First-principles data

hydroxylated α-cristobalite SiO2(101) (single silanols, 4.9 OH/nm²), band of the torsion of OH bonded to Si (one mode per cell) at the reacting site before the step O-HfCl3* + N2H4 → O-HfCl2(NHNH2)* + HCl (earlier: HfCl4 binds at O-H and loses Cl as HCl), cell area 1.6 nm² by rev-vdW-DF2 (remark: not checked against measurements) -> out-of-plane IR intensity per cell 3.0 km/mol
amorphous ternary oxide containing indium and zinc in a mole ratio of 1 to 3, O atom (bonded to 4 Zn; 3.26 Å from the defect) (the higher in coupling of 2 such) at an O vacancy holding one H (charge -1; as H on metal; the missing O was bonded to 1 In and 3 Zn; nearest metals Zn at 1.5 Å, Zn at 2.0 Å, Zn at 2.1 Å, In at 2.1 Å and In at 3.5 Å) by LAK on r2SCAN geometries (remark: such values missed their lab check; a learned potential made the glass; it may ionize in a larger cell; metals trap two of the electrons, and in HSE06 such forms are almost never as stable as charge +1) -> C_Q(¹⁷O) 1.68 MHz
F interstitial in amorphous In-Ga-Zn-O (In:Ga:Zn = 1:3:6), fluoride site in the -1 state, F bound to 3 Zn (2.00, 2.14, 2.30 Å), EF at the CB edge, vs. ½F2 by HISS (remark: a learned potential made the glass; not checked against measurements; one site in one model) -> formation energy in charge state -1 -4.10 eV
cleavage of bromine from surface-bound AlBrCl, with AlCl and Br both staying adsorbed, on Al3Ta(110) terminated by aluminum by harmonic transition-state theory on optB88-vdW//rev-vdW-DF2 (remark: the same calculation in rev-vdW-DF2 missed its lab check on barriers) -> lg(k_fwd/s⁻¹) at 200 °C 6.6, lg(k_fwd/s⁻¹) at 300 °C 7.6, lg(k_fwd/s⁻¹) at 400 °C 8.4, lg(k_rev/s⁻¹) at 300 °C, site-normalised, unit coverages 11.3